Computed values

| crystal | space group | case | method | surface formation energy [J/m²] |
|---|---|---|---|---|
| (100)-oriented monoclinic Li2Mn3Si3O10 surface | #15 | - | DFT (r2SCAN) | 0.90 |
| orthorhombic manganese orthosilicate (Mn2SiO4) | #70 | (101)-oriented surface | DFT (r2SCAN) | 0.79 |
| rhombohedral scandium oxide (Sc2O3) | #167 | (11-20)-oriented surface | DFT (r2SCAN) | 1.67 |
| (001)-oriented tetragonal intermetallic MgV2Pd2 surface | #139 | - | DFT-PBEsol | 1.55 |